Simulation summary

At the r²SCAN level, BaPtO3 in P63mc shows a calculated density of 8.071 g cm⁻³, an average distance from each atom to its closest neighbor of 2.174 Å, an a-axis length of 5.703 Å, a c lattice constant of 5.556 Å and an average nearest-neighbor distance around Pt (CN = 6) of 2.033 Å.
According to r²SCAN, Cd3Te2Se in Cmc21 has a calculated density of 5.630 g cm⁻³, an average distance from each atom to its closest neighbor of 2.722 Å, an a-axis length of 13.61 Å, a lattice parameter b of 7.842 Å, a c lattice constant of 7.423 Å and an average nearest-neighbor distance around Se (CN = 4) of 2.668 Å.
According to r²SCAN, Ta4CuIrAl4 in Amm2 has a calculated density of 11.58 g cm⁻³, an average distance from each atom to its closest neighbor of 2.703 Å, an a-axis length of 4.021 Å, a lattice parameter b of 4.026 Å, a c lattice constant of 19.26 Å and an average Ir-site bond length (12 nearest neighbors) of 2.732 Å.
At the r²SCAN level, Co3NiRu4 in Im-3m shows a calculated density of 10.47 g cm⁻³, an average distance from each atom to its closest neighbor of 2.545 Å, an a-axis length of 5.877 Å and an average Ru-site bond length (8 nearest neighbors) of 2.545 Å.